2H-tungsten diselenide [P63/mmc, No. 194], germanium on the tungsten site
functional: DD-RSH-CAM
shortest Ge–Se separation, defect charge +1: 2.54 Å
distance of the Ge atom from the lattice site, charge +1: 0.06 Å
shortest Ge–Se separation, defect charge 0: 2.54 Å
distance of the Ge atom from the lattice site, charge 0: 0.06 Å
shortest Ge–Se separation, defect charge -1: 2.45 Å
distance of the Ge atom from the lattice site, charge -1: 0.62 Å